First-principles data

Compound & Space group & System & Functional & Remark & Workfunction [eV] \\
\hline
As1 Sb2 Sn3 & I4/mmm, No. 139 & (001) surface, thickness t = 17.9 Å & r2SCAN+SOC & - & 4.4 \\
Ba2 Mg1 Sn6 & P-3m1, No. 164 & (11-20) surface, thickness t = 6.9 Å & vdW-DF & - & 3.5 \\
Re1 Se1 Te1 & F-43m, No. 216 & (001) surface, thickness t = 15.3 Å & WC & - & 4.7 \\
Zr2Pd3NiAl2 & P3m1 & (11-20) surface, 4.2 Å film & PBEsol & - & 4.4 \\
Ag1 W3 & Immm, No. 71 & (010) surface, thickness t = 6.6 Å & r2SCAN & - & 5.0 \\
Ta4 Ti4 W3 & C2/m, No. 12 & (100) surface, thickness t = 14.4 Å & optPBE-vdW & - & 3.7 \\
Pu1 Te2 & P4/nmm, No. 129 & (100) surface, thickness t = 10.9 Å & HSE06 & - & 5.2 \\
Ag1 Ba1 & - & (010)-cut slab, thickness t ≈ 10 Å & BEEF-vdW & - & 2.8 \\
Ni1 V1 & P4/nmm, No. 129 & (001) surface, thickness t = 10.8 Å & r2SCAN+rVV10 & - & 3.9 \\
Al4 Ni1 Zn1 & I4$_1$/amd, No. 141 & (110) surface, thickness t = 6.1 Å & PBEsol & - & 4.6 \\
In6Ga2Bi & C2/m & (110) surface, 8.5 Å film & HISS+SOC & - & 3.8 \\
In2 Se1 & C2/m, No. 12 & (110) surface, thickness t = 7.8 Å & HSE06 & - & 4.6 \\
Ac1 I1 Pt1 & - & neutral iodine-on-platinum antisite defect in a sheet, 24-atom supercell & PBEsol & doubtful & 4.3 \\
Au5 Hf1 & C2/m, No. 12 & (100) surface, thickness t = 13.2 Å & PBEsol & - & 5.1 \\
Y2CuTe & Cmcm & (110) surface, 7.9 Å film & HSE06 & - & 3.0 \\
Al1 Au1 Ti1 & P-6m2, No. 187 & (11-20) surface, thickness t = 10.9 Å & r2SCAN & - & 4.6 \\